DFT results

DD-PBE0 on HSE06 geometries gives a pair made of a monovacancy and O in an interstitial position (V(Si)–Oᵢ) in silicon (Si) (charge +1, spin 1/2, about C2v symmetry, nucleus: Si with 4 Si at 2.35 to 2.38 Å, 3.63 Å from the atom with the most spin, mean of 2 alike) (remark: the isotropic part lacks core polarization) a ²⁹Si isotropic hyperfine coupling constant of -17.1 MHz and an anisotropic ²⁹Si hyperfine constant b (A∥ = a + 2b) of -2.02 MHz.